DFT results

1. the reactant complex of the gas-phase abstraction ScCl3 + SiH3 → ScCl2 + SiH3Cl, doublet: r2SCAN-D4//ωB97X-D3(BJ) (remark: not checked against measurements) 298 K enthalpy referenced to the isolated reactants -50.8 kJ/mol
2. TiI4···SiCl3 pre-reaction complex for gas-phase abstraction leading to TiI3 + SiCl3I, spin-1/2 state: r2SCAN-D4//ωB97X-D3(BJ) (remark: not checked against measurements) 298 K enthalpy referenced to the isolated reactants -18.3 kJ/mol